Crystal & System & Theory & Remark & Result \\
\hline
methyl-functionalized amorphous SiO$_{2}$ (model of SiOCH) with 2.8 Si-CH$_{3}$/nm² and 1.4 OH/nm² & reaction O-H* + Ru(acac)2(CO)2 → O-Ru(acac)(CO)2* + Hacac (Ru(acac)2(CO)2 = bis(acetylacetonato)dicarbonylruthenium) at a full inhibitor layer of bis(dimethylamino)dimethylsilane (bound by SiMe2(NMe2)2 + H* → SiC4H12N* + C2H7N; 0.7 per nm²), lateral cell area 1.45 nm², under 10 Pa of gas & transition-state theory on HSE06-D3(BJ)//r2SCAN+rVV10 & not checked against measurements; from a constrained structure, not a true saddle; one patch of a glass that a learned potential made; the slab may have a lower form; with estimated vibrations & log₁₀ of the net reaction rate per surface site (s⁻¹) at 150 °C, side reactions ignored -12.7; log₁₀ of the net reaction rate per surface site (s⁻¹) at 250 °C, side reactions ignored -9.9; log₁₀ of the net reaction rate per surface site (s⁻¹) at 350 °C, side reactions ignored -8.2 \\
a-Si$_{3}$N$_{4}$ with 4.3 NH$_{2}$/nm² and 4.3 NH/nm² & reaction [C4H10O3Si]H* + Ru(EtCp)2 → [C4H10O3Si]Ru(EtCp)* + EtCpH (Ru(EtCp)2 = bis(ethylcyclopentadienyl)ruthenium) at a full inhibitor layer of butyltrihydroxysilane (bound by Si(nBu)(OH)3 + NH2* → SiC4H11O3* + NH3; 3.4 per nm²), lateral cell area 1.16 nm², under 10 Pa of gas & transition-state theory on ωB97M-V//r2SCAN+rVV10 & not checked against measurements; its edge-sharing tetrahedra may be unusually reactive; one patch of a glass that a learned potential made; the slab has a lower form; with estimated vibrations & log₁₀ of the net reaction rate per surface site (s⁻¹) at 150 °C, side reactions ignored -28.3; log₁₀ of the net reaction rate per surface site (s⁻¹) at 250 °C, side reactions ignored -23.2; log₁₀ of the net reaction rate per surface site (s⁻¹) at 350 °C, side reactions ignored -19.7 \\
clean Cu(111) & reaction Ru(dmbd)(CO)3 → Ru(dmbd)(CO)2* + CO* (Ru(dmbd)(CO)3 = tricarbonyl(2,3-dimethylbutadiene)ruthenium) at a full inhibitor layer of butanethiol (bound by BuSH → C4H9S* + ½ H2; 6.1 per nm²), lateral cell area 1.48 nm², under 10 Pa of gas & transition-state theory on rev-vdW-DF2//r2SCAN+rVV10 & not checked against measurements; a surface atom is drawn up, over an unknown barrier; from a constrained structure, not a true saddle; the final products' energy is unknown; with estimated vibrations & log₁₀ of the net reaction rate per surface site (s⁻¹) at 150 °C, side reactions ignored -56.5; log₁₀ of the net reaction rate per surface site (s⁻¹) at 250 °C, side reactions ignored -46.4; log₁₀ of the net reaction rate per surface site (s⁻¹) at 350 °C, side reactions ignored -39.5 \\
clean amorphous HfO$_{2}$ & reaction MoOCl4 → MoOCl3* + Cl*, lateral cell area 1.19 nm², under 10 Pa of gas & transition-state theory on r2SCAN+rVV10 & this method missed its lab check on sticking probabilities; an upper limit; no saddle was found; one patch of a glass that a learned potential made; other bonds change too; the adsorbed molecule has a nearly broken bond & log₁₀ of the net reaction rate per surface site (s⁻¹) at 150 °C, side reactions ignored 4.2; log₁₀ of the net reaction rate per surface site (s⁻¹) at 250 °C, side reactions ignored 4.2; log₁₀ of the net reaction rate per surface site (s⁻¹) at 350 °C, side reactions ignored 4.1; log₁₀ of the net reaction rate per surface site (s⁻¹) at 450 °C, side reactions ignored 4.1 \\
clean Ru(0001) & reaction CoCp(CO)2 → C7H4CoO2* + H* (by C-H scission; CoCp(CO)2 = dicarbonyl(cyclopentadienyl)cobalt) at a full inhibitor layer of butanethiol (bound by BuSH → C4H9S* + ½ H2; 5.7 per nm²), lateral cell area 1.57 nm², under 10 Pa of gas & transition-state theory on r2SCAN+rVV10 & not checked against measurements; a higher saddle may lie on the way; an unconfirmed saddle; assumes that the H is carried off; the inhibitors move aside, over an unknown barrier; with estimated vibrations & log₁₀ of the net reaction rate per surface site (s⁻¹) at 150 °C, side reactions ignored -31.1; log₁₀ of the net reaction rate per surface site (s⁻¹) at 250 °C, side reactions ignored -25.5; log₁₀ of the net reaction rate per surface site (s⁻¹) at 350 °C, side reactions ignored -21.6 \\
clean W(110) & reaction [C2H6N]* + Hf(OiPr)4 → OiPr* + [C2H6N]Hf(OiPr)3 (Hf(OiPr)4 = tetraisopropoxohafnium) at a full inhibitor layer of bis(dimethylamino)dimethylsilane (bound by SiMe2(NMe2)2 → SiC4H12N* + C2H6N*; 1.3 per nm²), lateral cell area 1.48 nm², under 10 Pa of gas & transition-state theory on optB88-vdW//r2SCAN+rVV10 & not checked against measurements; from a constrained structure, not a true saddle; with estimated vibrations & log₁₀ of the net reaction rate per surface site (s⁻¹) at 150 °C, side reactions ignored -17.1; log₁₀ of the net reaction rate per surface site (s⁻¹) at 250 °C, side reactions ignored -14.9; log₁₀ of the net reaction rate per surface site (s⁻¹) at 350 °C, side reactions ignored -13.4 \\
bare TiN(100) & reaction BuCCH → C6H10* (in which its C bonds to the surface's N; BuCCH = 1-hexyne), 1.16 nm² cell, gas at 10 Pa & transition-state theory on optB88-vdW//r2SCAN+rVV10 & r2SCAN+rVV10 missed its lab check on sticking probabilities; the product can fall back, so it assumes a further step that takes 1 s; with estimated vibrations & log₁₀ of the net reaction rate per surface site (s⁻¹) at 150 °C, side reactions ignored -3.1; log₁₀ of the net reaction rate per surface site (s⁻¹) at 250 °C, side reactions ignored -5.2; log₁₀ of the net reaction rate per surface site (s⁻¹) at 350 °C, side reactions ignored -6.5; log₁₀ of the net reaction rate per surface site (s⁻¹) at 450 °C, side reactions ignored -7.5 \\
Cu native-oxide surrogate, Cu$_{2}$O(100) with 5.6 bridging OH per square nanometer & reaction pyridine → C5H4N* + H* (by C-H scission), lateral cell area 1.43 nm², under 10 Pa of gas & transition-state theory on optB88-vdW//r2SCAN+rVV10 & r2SCAN+rVV10 missed its lab check on sticking probabilities; a by-product's leaving isn't counted; the product can fall back, so it assumes a further step that takes 1 s & log₁₀ of the net reaction rate per surface site (s⁻¹) at 150 °C, side reactions ignored -9.6; log₁₀ of the net reaction rate per surface site (s⁻¹) at 250 °C, side reactions ignored -9.4; log₁₀ of the net reaction rate per surface site (s⁻¹) at 350 °C, side reactions ignored -9.8; log₁₀ of the net reaction rate per surface site (s⁻¹) at 450 °C, side reactions ignored -10.0 \\